DFT results

- Sr2AuSb (Amm2): HSE06 hybrid DFT (remark: doubtful: it includes the strain energy of another functional's geometry) energy relative to the Fm-3m structure 37.07 meV/atom
- HfPd2Al (P63/mmc): LDA (VWN) (remark: doubtful: it includes the strain energy of another functional's geometry) energy relative to the Fm-3m structure -19.01 meV/atom
- F6HfSr (No. 166): r2SCAN meta-GGA energy relative to the Fm-3m structure 32.63 meV/atom
- AsAuBa2 (No. 166): r2SCAN meta-GGA energy relative to the Fm-3m structure 40.13 meV/atom
- lithium oxide (No. 136), Pnnm before geometry optimization: PET-OMat-S (machine-learned potential) energy relative to the Fm-3m structure 50.77 meV/atom
- InMgNi2 (No. 194): TPSS energy relative to the Fm-3m structure 45.20 meV/atom
- L12 AlCu3: EAM (force field) energy relative to the Fm-3m structure -129.4 meV/atom
- AsAuSr2 (No. 166): HSE06 hybrid DFT (remark: doubtful: it includes the strain energy of another functional's geometry) energy relative to the Fm-3m structure 36.21 meV/atom